When CsSc₂PaS₄ (R-3m, no. 166) is calculated with DFT-r2SCAN, the theoretical density is 5.45 g/cm^3, the ΔE vs. competing phases is 20 meV per atom, the crystal binding energy relative to isolated atoms is 5.29 eV per atom and the N(E_F) is 0.39 per eV per atom.

We ran DFT-r2SCAN on LaY₃₅UMo₅O₇₂ (P1, no. 1) and found that its theoretical density is 5.46 g/cm^3, its ΔE vs. competing phases is 19 meV per atom and its crystal binding energy relative to isolated atoms is 6.97 eV per atom.

When TiVO₄(OH) (P2₁/c, no. 14) is calculated with r²SCAN+U+rVV10, the theoretical density is 3.25 g/cm^3 and the ΔE vs. competing phases is 4 meV per atom.

When Sn₂(AsO₄)(PO₄)(OH)₂·2H₂O (P-1, no. 2) is calculated with DFT-r2SCAN, the theoretical density is 3.62 g/cm^3, the ΔE vs. competing phases is 23 meV per atom and the crystal binding energy relative to isolated atoms is 4.29 eV per atom.

When MoFe₄Ge₄ (I4/m, no. 87) is calculated with DFT-r2SCAN, the theoretical density is 7.54 g/cm^3, the ΔE vs. competing phases is 184 meV per atom, the crystal binding energy relative to isolated atoms is 4.33 eV per atom and the N(E_F) is 0.41 per eV per atom.

We ran DFT-r2SCAN on Pt₂GaSi (P2₁/m, no. 11) and found that its theoretical density is 13.10 g/cm^3, its ΔE vs. competing phases is -27 meV per atom, its crystal binding energy relative to isolated atoms is 5.46 eV per atom and its N(E_F) is 0.23 per eV per atom.

In the lab, MoSi2 (P6222) shows a density of 6.29 g/cm³ (C40, hexagonal, X-ray). We ran r²SCAN+rVV10 on beta-MoSi₂ (P6₂22, no. 180) and found that its theoretical density is 6.36 g/cm^3, its ΔE vs. competing phases is 31 meV per atom and its crystal binding energy relative to isolated atoms is 5.68 eV per atom.

When Cd₄Ge₃SiP₈ (P-4, no. 81) is calculated with DFT-r2SCAN, the theoretical density is 4.42 g/cm^3, the ΔE vs. competing phases is 0 meV per atom and the crystal binding energy relative to isolated atoms is 3.18 eV per atom.